HfCp2Cl2 adsorbed on α-cristobalite SiO2(101) with 2.4 OSiMe3 and 2.4 OH per nm², molecularly adsorbed at 0.61 per nm² | r2SCAN+rVV10 (remark: not checked against measurements; distant slab atoms move, so it may depend on the cell's size; one of several forms of this termination) | binding energy to the surface (negative if bound): -0.59 eV
sodium–krypton neutral-atom pair in isolation, lowest electronic state found, relative to the separated-atom limit | scalar-relativistic MP2 (remark: not checked against measurements) | interaction energy at a separation of 0.5 Å: 832.1 eV | interaction energy at a separation of 0.6 Å: 489.9 eV | interaction energy at a separation of 0.7 Å: 289.0 eV | interaction energy at a separation of 0.8 Å: 175.9 eV | interaction energy at a separation of 0.9 Å: 112.8 eV | interaction energy at a separation of 1 Å: 76.21 eV
cyclo[CH₂CH₂CH₂CH₂CH₂]* → cyclo[CH₂CH₂CH₂CH₂CH]* + H* on Ru(101̄5) | rev-vdW-DF2 (remark: this method missed its lab check) | activation energy (Ea) relative to the adsorbed reactant state: 0.18 eV | transition-state energy relative to the gas-phase reactant: -0.61 eV
(2×1)-reconstructed Si(100) with one H on every dimer atom after H→Cl exchange of 0.8 per nm², periodic surface cell, 1.18 nm² in area | HSE06//r2SCAN+rVV10 (remark: r2SCAN+rVV10 missed its lab check on level shifts) | highest occupied energy level of the slab with respect to vacuum: -5.68 eV | E_CBM − E_vac of the slab: -3.82 eV
gaseous GeF3, name: trifluorogermyl radical | PBE0-D3(BJ)//ωB97X-D3(BJ) (remark: not checked against measurements) | vertical ionization energy: 11.51 eV | adiabatic ionization energy: 10.15 eV | vertical electron affinity: 2.88 eV | EA_adiab: 3.66 eV | anion VDE: 4.30 eV
4H-SiC, Ca substitutional on Si, orientation-averaged, quasicubic silicon position in the 4H lattice, net charge +1, 3 unpaired e⁻, free-carrier scattering not included | r2SCAN + T-matrix and Boltzmann transport (remark: this method missed its lab check on dopants that give free carriers; the defect's scattering is probably a little low; leaves out scattering by the defect's spin or reorientation) | threshold defect concentration (10% decrease in lattice thermal conductivity κ_lat, 300 K): 1.4e+18 cm^-3 | threshold defect concentration (50% decrease in lattice thermal conductivity κ_lat, 300 K): 4.2e+19 cm^-3
TiCl4 adsorbed on bare tetragonal SrTiO3(001), TiO2-ended, coverage 0.83 per nm², intact | HSE06-D3//r2SCAN+rVV10 (remark: not checked against measurements; partly dissociated, with a bond stretched by over 18%; the real surface's reconstruction is left out; at best metastable, as a reacted form is lower in r2SCAN+rVV10; a bond of the surface opens) | binding energy to the surface (negative if bound): -3.79 eV
fluorinated α-Al2O3(0001), with 15.3 F per nm², reaction Al(CH3CN)2* + 3 F* → Al vacancy + AlF3(CH3CN)2(g) at a top Al atom (originally bonded to 3 O and 3 F), 1.37 nm² cell | ωB97M-V//r2SCAN+rVV10 (remark: not checked against measurements; a state may be metastable) | desorption energy (E_des) of the etch product: 3.01 eV
amorphous Hf2Si2O5N2, reaction Si-O + HF → Si-F + H-O of one molecule with one Si-O bond, at the bond with the lowest transition state found | r2SCAN on r2SCAN+rVV10 geometries (remark: barely checked against measurements; a learned potential made the glass; probably about 0.2 eV too low, to judge by coupled cluster on molecules; the search is unsure in glasses with a metal; the molecule may have easier ways to react; the attacked bond doesn't fully break; includes the molecule's move from another atom, where it may react more easily) | activation energy relative to the molecule's lowest-energy state next to the bond: 0.06 eV
beta-Si₃N₄, Ta interstitial, lowest-energy configuration for each charge state | HSE06 (remark: not checked against measurements) | defect relaxation volume for q = 0: 3.8 Å3
RhSi (P2₁3, No. 198), complex of one Rh atom on an Si site and one Si vacancy | RPBE (remark: the same calculation in r2SCAN missed its lab check on diffusion in compounds) | migration barrier Em: 0.88 eV | Q (formation plus migration), stoichiometric crystal at 300 °C: 3.61 eV
non-crystalline In–Ga–Zn oxide with [In]:[Ga]:[Zn] = 2:2:1, Ga atom (bonded to 4 O at 1.85 to 1.89 Å), quenched sample no. 2, free of defects | LAK on r2SCAN geometries (remark: such values missed their lab check; a learned potential made the glass) | ⁷¹Ga quadrupolar coupling constant C_Q: -16.0 MHz
splitting of a free PbOCl molecule into neutral PbO and Cl fragments | ωB97M-V//ωB97X-D3(BJ) (remark: not checked against measurements; unsure, as CCSD(T) disagrees) | BDE(0 K): 2.06 eV
bare NiAl(110), C atom (bonded to 3 H and Si; one of 2 alike) of intact adsorbed SiMe2(NMe2)2, coverage 1.08 per nm² | PBEsol ΔSCF on r2SCAN+rVV10 geometries (remark: its lab check passed, but had no case like this; the hole is probably overscreened in this small cell) | C 1s core-level binding energy relative to EF (calibrated against one experimental peak): 284.98 eV
W(110) (clean surface), surface W atom (bonded to 10 W, and to 2 C of the adsorbate; 0.1 Å above the adsorbate-free surface's top heavy atom) beside the adsorbed product of the step CoCp(CO)2 → Co(C5H5)(CO)* + CO*, 0.88 nm⁻² coverage | RPBE ΔSCF on r2SCAN+rVV10 geometries (remark: its lab check passed, but had no case like this; the product may have lower forms) | W 4f7/2 core-level binding energy relative to EF (calibrated against one experimental peak): 31.27 eV | W 4f7/2 binding energy shift relative to the substrate peak: -0.12 eV
dissociative electron attachment to gas-phase CHClBr yielding Cl⁻ and CHBr | CCSD(T)//ωB97X-D3(BJ) (remark: not checked against measurements; a ground state's spin is unsure; spin-contaminated) | thermodynamic threshold (T = 0 K): 0.06 eV